formula  system  functional  substitution energy [eV]
LiNbO3-type ZnGeO3  sodium atom occupying a zinc lattice site, 1 in 8  MACE-MPA-0 (machine-learned potential)  0.48